{"formula": "bare GaN(10-10)", "case": "surface Ga atom (bonded to 3 N, and to N of the adsorbate; 0.1 Å below the adsorbate-free surface's top heavy atom) beside intact adsorbed HNMe2, coverage 1.01 per nm²", "xc": "r²SCAN on r²SCAN+rVV10 geometries", "Bader effective charge of gallium in the ground state [e]": 1.61, "final-state Bader charge of Ga, including the core-hole charge [e]": 1.93}